DFT results

1. the reaction Ti(N(CH3)2)2Cl2* + Al(CH3)3* → Ti(N(CH3)2)2Cl* + Al(CH3)3Cl* on Al-terminated γ-TiAl(110): harmonic transition-state theory on r²SCAN+rVV10//rev-vdW-DF2 (remark: the same calculation in rev-vdW-DF2 missed its lab check on barriers; the saddle is only one stage's, and another may be higher; DFT didn't follow the whole path; the slab's lower magnetic state isn't used) log10 of the forward rate constant in s⁻¹ (200 °C, per site at unit coverages) 3.0, log10 of the forward rate constant in s⁻¹ (300 °C, per site at unit coverages) 5.0, log10 of the forward rate constant in s⁻¹ (400 °C, per site at unit coverages) 6.4, log10 of the backward rate constant in s⁻¹ (300 °C, per site at unit coverages) 8.1
2. dissociation of TaNCl2* into TaNCl* and Cl* on N-terminated ε-TaN(10-11): harmonic transition-state theory on RPBE//rev-vdW-DF2 (remark: no saddle, as the path falls straight to the products) log10 of the forward rate constant in s⁻¹ (200 °C) 8.1, log10 of the forward rate constant in s⁻¹ (300 °C) 8.9, log10 of the forward rate constant in s⁻¹ (400 °C) 9.4, log10 of the backward rate constant in s⁻¹ (300 °C, per site at unit coverages) 7.7
3. the reaction TiNCl2* → TiCl2* + N* on N/Ti-terminated TiN(100): harmonic transition-state theory on rev-vdW-DF2 (remark: this method missed its lab check on barriers) log10 of the forward rate constant in s⁻¹ (200 °C) -17.1, log10 of the forward rate constant in s⁻¹ (300 °C) -11.8, log10 of the forward rate constant in s⁻¹ (400 °C) -8.2, log10 of the backward rate constant in s⁻¹ (300 °C, per site at unit coverages) 11.3
4. *Ru(C2H5)F4 → *Ru(C2H4)F4 + *H on RuAl(100) (Al-terminated): harmonic transition-state theory on optB88-vdW//rev-vdW-DF2 (remark: the same calculation in rev-vdW-DF2 missed its lab check on barriers) log10 of the forward rate constant in s⁻¹ (200 °C) -10.8, log10 of the forward rate constant in s⁻¹ (300 °C) -6.9, log10 of the forward rate constant in s⁻¹ (400 °C) -4.1, log10 of the backward rate constant in s⁻¹ (300 °C, per site at unit coverages) -7.9
5. CH2CHO* → CH2CO* + H* on Cu(111): harmonic transition-state theory on RPBE//rev-vdW-DF2 log10 of the forward rate constant in s⁻¹ (200 °C) 6.5, log10 of the forward rate constant in s⁻¹ (300 °C) 7.9, log10 of the forward rate constant in s⁻¹ (400 °C) 8.8, log10 of the backward rate constant in s⁻¹ (300 °C, per site at unit coverages) 8.4
6. CH(ad) → C(ad) + H(ad) on Ir(111) (CH precoverage: 7.8 nm⁻²), A = 1.03 nm²: harmonic transition-state theory on optB88-vdW//rev-vdW-DF2 (remark: the same calculation in rev-vdW-DF2 missed its lab check on clean surfaces' barriers) log10 of the forward rate constant in s⁻¹ (200 °C) 0.1, log10 of the forward rate constant in s⁻¹ (300 °C) 2.5, log10 of the forward rate constant in s⁻¹ (400 °C) 4.1, log10 of the backward rate constant in s⁻¹ (300 °C, per site at unit coverages) 9.3
7. the reaction cyclo[CH(SiCl)CHCHCHCH]* → cyclo[CH(Si)CHCHCHCH]* + Cl* on Si-terminated TaSi2(10-12): harmonic transition-state theory on optB88-vdW//rev-vdW-DF2 (remark: the same calculation in rev-vdW-DF2 missed its lab check on barriers) log10 of the forward rate constant in s⁻¹ (200 °C) 7.8, log10 of the forward rate constant in s⁻¹ (300 °C) 8.6, log10 of the forward rate constant in s⁻¹ (400 °C) 9.1, log10 of the backward rate constant in s⁻¹ (300 °C, per site at unit coverages) 4.8
8. reaction CH* → C* + H* on Ru/Si-terminated CsCl-type RuSi(110): harmonic transition-state theory on rev-vdW-DF2 (remark: this method missed its lab check on barriers; the surface itself rearranges) log10 of the forward rate constant in s⁻¹ (200 °C) 3.0, log10 of the forward rate constant in s⁻¹ (300 °C) 4.8, log10 of the forward rate constant in s⁻¹ (400 °C) 6.1, log10 of the backward rate constant in s⁻¹ (300 °C, per site at unit coverages) 7.3
9. reaction CH3C(CH3)CHC(CH3)CH3* → Hdmpd* + H* on Ru(10-15), Hdmpd: 2,4-dimethyl-1,3-pentadiene: harmonic transition-state theory on optB88-vdW//rev-vdW-DF2 (remark: the same calculation in rev-vdW-DF2 missed its lab check on barriers) log10 of the forward rate constant in s⁻¹ (200 °C) 11.0, log10 of the forward rate constant in s⁻¹ (300 °C) 11.3, log10 of the forward rate constant in s⁻¹ (400 °C) 11.5, log10 of the backward rate constant in s⁻¹ (300 °C, per site at unit coverages) 5.5
10. *AlH3F → *AlH2F + *H on Al3Ti(110) (Al-terminated): harmonic transition-state theory on RPBE//rev-vdW-DF2 log10 of the forward rate constant in s⁻¹ (200 °C) 13.0, log10 of the forward rate constant in s⁻¹ (300 °C) 13.0, log10 of the forward rate constant in s⁻¹ (400 °C) 13.0, log10 of the backward rate constant in s⁻¹ (300 °C, per site at unit coverages) 11.9
11. H loss from cyclic C(CH2CH3)CH2CH2CH2CH* to cyclic C(CH2CH3)CH2CH2CHCH* and adsorbed H on Si-terminated NiSi2(111): harmonic transition-state theory on r²SCAN+rVV10//rev-vdW-DF2 (remark: the same calculation in rev-vdW-DF2 missed its lab check on barriers) log10 of the forward rate constant in s⁻¹ (200 °C) 5.0, log10 of the forward rate constant in s⁻¹ (300 °C) 6.6, log10 of the forward rate constant in s⁻¹ (400 °C) 7.7, log10 of the backward rate constant in s⁻¹ (300 °C, per site at unit coverages) 4.1, log10 of the reaction probability per collision from the gas (300 °C) -1.8
12. formation of cyclo[CCCHCHCH]* and H* from cyclo[CCHCHCHCH]* on the CoSi(100) facet with Co/Si termination: harmonic transition-state theory on RPBE//rev-vdW-DF2 log10 of the forward rate constant in s⁻¹ (200 °C) 3.9, log10 of the forward rate constant in s⁻¹ (300 °C) 5.5, log10 of the forward rate constant in s⁻¹ (400 °C) 6.6, log10 of the backward rate constant in s⁻¹ (300 °C, per site at unit coverages) 11.0
13. the reaction Mo((CH3)3CNH)(NH2)* → Mo((CH3)3CNH)(NH)* + H* on Mo/N-terminated β-Mo2N(001): harmonic transition-state theory on optB88-vdW//rev-vdW-DF2 (remark: the same calculation in rev-vdW-DF2 missed its lab check on barriers; the program warned about an electronic state) log10 of the forward rate constant in s⁻¹ (200 °C) 1.4, log10 of the forward rate constant in s⁻¹ (300 °C) 3.6, log10 of the forward rate constant in s⁻¹ (400 °C) 5.0
14. CH3C(CH2)CH3* → CH3C(CH2)CH2* + H* on Mo(111): harmonic transition-state theory on rev-vdW-DF2 (remark: this method missed its lab check on barriers) log10 of the forward rate constant in s⁻¹ (200 °C) 11.8, log10 of the forward rate constant in s⁻¹ (300 °C) 12.0, log10 of the forward rate constant in s⁻¹ (400 °C) 12.1, log10 of the backward rate constant in s⁻¹ (300 °C, per site at unit coverages) 7.4, log10 of the reaction probability per collision from the gas (300 °C) 0.0
15. reaction CO* → C* + O* on Rh(111) precovered with 4.0 CHC per nm², A = 1.01 nm²: harmonic transition-state theory on RPBE//rev-vdW-DF2 (remark: the surface itself rearranges; the barrier may be too high, as the path starts above the reactants' lowest state; the layer rearranges into a higher form than its reference, and a lower one may exist) log10 of the forward rate constant in s⁻¹ (200 °C) -27.0, log10 of the forward rate constant in s⁻¹ (300 °C) -20.2, log10 of the forward rate constant in s⁻¹ (400 °C) -15.3
16. the reaction AlH(N(CH3)3)* → Al(N(CH3)3)* + H* on W(110): harmonic transition-state theory on optB88-vdW//rev-vdW-DF2 (remark: the same calculation in rev-vdW-DF2 missed its lab check on barriers) log10 of the forward rate constant in s⁻¹ (200 °C) 12.4, log10 of the forward rate constant in s⁻¹ (300 °C) 12.5, log10 of the forward rate constant in s⁻¹ (400 °C) 12.7, log10 of the backward rate constant in s⁻¹ (300 °C, per site at unit coverages) 11.2
17. SiClN(C(CH3)(NCH(CH3)2))(CH(CH3)2)* → iPr-amd* + SiCl* on the Ni-terminated δ-Ni2Si(100) surface (axes b < a < c), iPr-amd: N,N'-diisopropylacetamidinate: harmonic transition-state theory on r²SCAN+rVV10//rev-vdW-DF2 (remark: the same calculation in rev-vdW-DF2 missed its lab check on barriers) log10 of the forward rate constant in s⁻¹ (200 °C) 3.7, log10 of the forward rate constant in s⁻¹ (300 °C) 5.2, log10 of the forward rate constant in s⁻¹ (400 °C) 6.3, log10 of the backward rate constant in s⁻¹ (300 °C, per site at unit coverages) 7.8
18. AlH2Cl(ads) → AlHCl(ads) + H(ads) on IrAl(110) with mixed Al/Ir termination: harmonic transition-state theory on RPBE//rev-vdW-DF2 (remark: a bond is so stretched that an adsorbate may be little more than its pieces) log10 of the forward rate constant in s⁻¹ (200 °C) 13.0, log10 of the forward rate constant in s⁻¹ (300 °C) 13.1, log10 of the forward rate constant in s⁻¹ (400 °C) 13.1, log10 of the backward rate constant in s⁻¹ (300 °C, per site at unit coverages) 10.2
19. NHN* → NH* + N* on Ni(111): harmonic transition-state theory on RPBE//rev-vdW-DF2 log10 of the forward rate constant in s⁻¹ (200 °C) 2.7, log10 of the forward rate constant in s⁻¹ (300 °C) 4.3, log10 of the forward rate constant in s⁻¹ (400 °C) 5.4, log10 of the backward rate constant in s⁻¹ (300 °C, per site at unit coverages) -4.2
20. SiClN(CH3)2* decomposition to N(CH3)2* + SiCl* on an Si-terminated MnP-type RhSi(011) slab with axes labelled so that b < a < c: harmonic transition-state theory on rev-vdW-DF2 (remark: this method missed its lab check on barriers) log10 of the forward rate constant in s⁻¹ (200 °C) 7.6, log10 of the forward rate constant in s⁻¹ (300 °C) 8.7, log10 of the forward rate constant in s⁻¹ (400 °C) 9.4
21. the reaction Ti(N(CH3)2)3(Cp)* → Ti(N(CH3)2)2(Cp)* + N(CH3)2* on Si-terminated C49-TiSi2(021) (axes a < c < b): harmonic transition-state theory on RPBE//rev-vdW-DF2 (remark: the reactant is unbound in this method, so this means little) log10 of the forward rate constant in s⁻¹ (200 °C) -4.0, log10 of the forward rate constant in s⁻¹ (300 °C) -1.5, log10 of the forward rate constant in s⁻¹ (400 °C) 0.3
22. surface reaction cyclo[CH(SiCl2)CHCHCHCH](ads) → Cp(ads) + SiCl2(ads) on Si-terminated PtSi(011) in the b < a < c setting: harmonic transition-state theory on RPBE//rev-vdW-DF2 log10 of the forward rate constant in s⁻¹ (200 °C) 0.0, log10 of the forward rate constant in s⁻¹ (300 °C) 2.4, log10 of the forward rate constant in s⁻¹ (400 °C) 4.1, log10 of the backward rate constant in s⁻¹ (300 °C, per site at unit coverages) 4.2
23. dissociation of adsorbed Al(N(CH3)2)Br into adsorbed AlBr and N(CH3)2 on Al-terminated Al3Ta(110): harmonic transition-state theory on rev-vdW-DF2 (remark: this method missed its lab check on barriers) log10 of the forward rate constant in s⁻¹ (200 °C) 1.3, log10 of the forward rate constant in s⁻¹ (300 °C) 3.4, log10 of the forward rate constant in s⁻¹ (400 °C) 4.9
24. decomposition of adsorbed MoO2 to adsorbed MoO and adsorbed O on silicon-terminated tetragonal MoSi2(112) with 12.1 preadsorbed oxygen atoms per square nanometer, A = 1.24 nm²: harmonic transition-state theory on RPBE//rev-vdW-DF2 (remark: the surface itself rearranges; the layer rearranges into a higher form than its reference, and a lower one may exist; the layer has a lower arrangement that the search missed; may include a further rebuilding of the surface) log10 of the forward rate constant in s⁻¹ (200 °C) -0.4, log10 of the forward rate constant in s⁻¹ (300 °C) 1.9, log10 of the forward rate constant in s⁻¹ (400 °C) 3.5
25. reaction Hf(N(CH3)2)2* → Hf(CH3NCH2)(N(CH3)2)* + H* on Hf/N-terminated HfN(100): harmonic transition-state theory on RPBE//rev-vdW-DF2 (remark: the program warned about an electronic state; the barrier may be too low, as DFT didn't follow the whole path) log10 of the forward rate constant in s⁻¹ (200 °C) 8.0, log10 of the forward rate constant in s⁻¹ (300 °C) 8.8, log10 of the forward rate constant in s⁻¹ (400 °C) 9.4, log10 of the backward rate constant in s⁻¹ (300 °C, per site at unit coverages) 4.2
26. CoCl2 + Zn → CoCl + ZnCl reaction with all species adsorbed on Co(0001): harmonic transition-state theory on r²SCAN+rVV10//rev-vdW-DF2 (remark: the same calculation in rev-vdW-DF2 missed its lab check on barriers; the saddle is only one stage's, and another may be higher; DFT didn't follow the whole path; the saddle is mainly another motion than the bond's breaking) log10 of the forward rate constant in s⁻¹ (200 °C, per site at unit coverages) 11.1, log10 of the forward rate constant in s⁻¹ (300 °C, per site at unit coverages) 11.4, log10 of the forward rate constant in s⁻¹ (400 °C, per site at unit coverages) 11.6, log10 of the backward rate constant in s⁻¹ (300 °C, per site at unit coverages) 11.7
27. splitting of surface-bound HI into adsorbed hydrogen and iodine atoms on Si-terminated tetragonal WSi2(112): harmonic transition-state theory on RPBE//rev-vdW-DF2 log10 of the forward rate constant in s⁻¹ (200 °C) 11.9, log10 of the forward rate constant in s⁻¹ (300 °C) 12.0, log10 of the forward rate constant in s⁻¹ (400 °C) 12.0, log10 of the backward rate constant in s⁻¹ (300 °C, per site at unit coverages) -3.4, log10 of the reaction probability per collision from the gas (300 °C) -3.3
28. CH3C(ads) → CH2C(ads) + H(ads) on NiAl(110) with mixed Al/Ni termination: harmonic transition-state theory on r²SCAN+rVV10//rev-vdW-DF2 (remark: the same calculation in rev-vdW-DF2 missed its lab check on barriers) log10 of the forward rate constant in s⁻¹ (200 °C) 5.5, log10 of the forward rate constant in s⁻¹ (300 °C) 6.7, log10 of the forward rate constant in s⁻¹ (400 °C) 7.6, log10 of the backward rate constant in s⁻¹ (300 °C, per site at unit coverages) 7.2
29. reaction tmeda* → CH3N(CH3)CH2CHN(CH3)CH3* + H* on Ni/Si-terminated NiSi(010) (axes b < a < c), tmeda: tetramethylethylenediamine: harmonic transition-state theory on rev-vdW-DF2 (remark: this method missed its lab check on barriers) log10 of the forward rate constant in s⁻¹ (200 °C) 4.5, log10 of the forward rate constant in s⁻¹ (300 °C) 6.2, log10 of the forward rate constant in s⁻¹ (400 °C) 7.4, log10 of the backward rate constant in s⁻¹ (300 °C, per site at unit coverages) -1.2, log10 of the reaction probability per collision from the gas (300 °C) -0.7
30. the reaction AlH2(Cp)* → AlH2* + (Cp)* on Al/Sc-terminated Al3Sc(111): harmonic transition-state theory on RPBE//rev-vdW-DF2 log10 of the forward rate constant in s⁻¹ (200 °C) 10.4, log10 of the forward rate constant in s⁻¹ (300 °C) 10.8, log10 of the forward rate constant in s⁻¹ (400 °C) 11.1, log10 of the backward rate constant in s⁻¹ (300 °C, per site at unit coverages) 3.9, log10 of the reaction probability per collision from the gas (300 °C) -0.8
31. the reaction H2O* → OH* + H* on Pt(111): harmonic transition-state theory on RPBE//rev-vdW-DF2 log10 of the forward rate constant in s⁻¹ (200 °C) 2.4, log10 of the forward rate constant in s⁻¹ (300 °C) 3.9, log10 of the forward rate constant in s⁻¹ (400 °C) 5.0, log10 of the backward rate constant in s⁻¹ (300 °C, per site at unit coverages) 11.5, log10 of the reaction probability per collision from the gas (300 °C) -11.2
32. Si2H6* + I* -> SiH3SiH2* + HI* step on the Si-terminated Mo3Si(110) slab: harmonic transition-state theory on optB88-vdW//rev-vdW-DF2 (remark: the same calculation in rev-vdW-DF2 missed its lab check on barriers; an adsorbate has partly split) log10 of the forward rate constant in s⁻¹ (200 °C, per site at unit coverages) -1.1, log10 of the forward rate constant in s⁻¹ (300 °C, per site at unit coverages) 1.6, log10 of the forward rate constant in s⁻¹ (400 °C, per site at unit coverages) 3.4, log10 of the backward rate constant in s⁻¹ (300 °C, per site at unit coverages) 6.9